Computed values

compound & symmetry & functional & result \\
\hline
Ta4CoRh & P4/mcc & r2SCAN & electrons per atom (filled shells, Ta 5d) 4.0; band centre from the Fermi level (filled shells, Ta 5d) -2.22 eV; electrons per atom (filled shells, Co 3d) 7.8; band centre from the Fermi level (filled shells, Co 3d) -2.30 eV; electrons per atom (filled shells, Rh 4d) 8.2; band centre from the Fermi level (filled shells, Rh 4d) -3.57 eV \\
CuAu2Zn & I-4m2 & r2SCAN & reflectance (450 nm) 47 %; reflectance (550 nm) 69 %; reflectance (633 nm) 85 %; reflectance (650 nm) 87 % \\
orthorhombic ScPtZn$_{2}$ & Pmmn & r2SCAN & colour CIELAB (L*) 79; colour CIELAB (a*) 0.00; colour CIELAB (b*) 2; colour CIELAB (C*) 2 \\
Hg3SiSe2F6 & P-3m1 & r2SCAN+rVV10 & mean Bader charge (Hg) 0.64 e; mean Bader charge (Si) 3.41 e; mean Bader charge (Se) -0.06 e; mean Bader charge (F) -0.87 e \\
rhombohedral NaAcSe$_{2}$ & R$\bar{3}$m & r2SCAN+rVV10 & calculated band gap 2.6 eV \\
CuPN2 & I-42d & r2SCAN & field gradient Vzz (N) 5.16 ×10²¹ V/m²; field gradient's asymmetry (N) 0.78; quadrupole coupling size (N) 2.55 MHz; highest NQR line (N) 2.41 MHz \\
C5H5NO3SZn & P21/c & r2SCAN+rVV10 & electrons per atom (filled shells, C 2p) 2.9; band centre from the valence band top (filled shells, C 2p) -5.30 eV; electrons per atom (filled shells, O 2p) 5.0; band centre from the valence band top (filled shells, O 2p) -3.56 eV; electrons per atom (filled shells, S 3p) 2.1; band centre from the valence band top (filled shells, S 3p) -5.16 eV \\
tetragonal TiNbPd$_{2}$ & P4/mmm & r2SCAN & plasma frequency 5.17 eV; rms Fermi velocity 4.40 ×10⁵ m/s; resistivity times mean free path 8.74 ×10⁻¹⁶ Ω m²; lowest plasma frequency 4.19 eV; highest plasma frequency 5.60 eV; resistivity times mean free path along best axis 7.51 ×10⁻¹⁶ Ω m² \\
tetragonal CaFeSn$_{3}$ & I4mm & r2SCAN & plasma frequency 3.52 eV; rms Fermi velocity 4.87 ×10⁵ m/s; resistivity times mean free path 22.6 ×10⁻¹⁶ Ω m²; lowest plasma frequency 3.34 eV; highest plasma frequency 3.61 eV; resistivity times mean free path along best axis 21.7 ×10⁻¹⁶ Ω m² \\
tetragonal CrZn$_{12}$ & I4/mmm & r2SCAN & states at the Fermi level 0.21 per eV per atom \\
monoclinic Y$_{2}$PdAu & P2$_{1}$/m & r2SCAN & states at Fermi level with spin-orbit coupling 0.54 per eV per atom \\
orthorhombic SrCaZnSi$_{3}$ & Fmmm & r2SCAN & mean Bader basin volume (Sr) 19.0 Å³; mean Bader basin volume (Ca) 14.8 Å³; mean Bader basin volume (Zn) 20.6 Å³; mean Bader basin volume (Si) 25.7 Å³ \\